Y-doped polar orthorhombic Hf0.25Zr0.75O2 (Pca2₁) with Y on 6.25% of cation sites and charge-compensating vacancies on 1.56% of O sites, fully relaxed, one Zr23Hf7Y2O63 special quasirandom structure (SQS), single-domain, x_1 along the long axis and x_3 along P, with P referenced to fluorite; r2SCAN meta-GGA (remark: not checked against measurements); e33: -1.28 C m⁻²; e31: -1.54 C m⁻²; e32: -1.66 C m⁻²; e15: -0.24 C m⁻²; e24: 0.66 C m⁻²
polar orthorhombic (Pca21) HfO2 with La on 3.12% of the cation sites and H on 1.56% of the anion sites, fully relaxed, one Hf31LaO63H special quasirandom structure (SQS), single-domain, x_1 along the long axis and x_3 along P, with P referenced to fluorite; r2SCAN+rVV10 (remark: not checked against measurements); e33: -1.42 C m⁻²; e31: -1.60 C m⁻²; e32: -1.44 C m⁻²; e15: -0.25 C m⁻²; e24: 0.59 C m⁻²
Al-doped polar orthorhombic Hf0.25Zr0.75O2 (Pca2₁) with Al on 12.5% of cation sites and charge-compensating vacancies on 3.12% of O sites, fully relaxed, one Zr21Hf7Al4O62 special quasirandom structure (SQS), single-domain, x_1 along the long axis and x_3 along P, with P referenced to fluorite; DFT-LDA (remark: not checked against measurements; a more distorted form of the stress-free polar phase is lower; functionals disagree widely); e33: -2.07 C m⁻²
Al,Mo-codoped polar orthorhombic Hf0.5Zr0.5O2 (Pca2₁) with 12.5% Al and 6.25% Mo on the cation sites, fully relaxed, one Hf13Zr13Al4Mo2O64 special quasirandom structure (SQS), single-domain, x_1 along the long axis and x_3 along P, with P referenced to fluorite; r2SCAN meta-GGA (remark: not checked against measurements); e33: -2.39 C m⁻²; e31: -4.14 C m⁻²; e32: -2.03 C m⁻²; e15: -0.74 C m⁻²; e24: 0.35 C m⁻²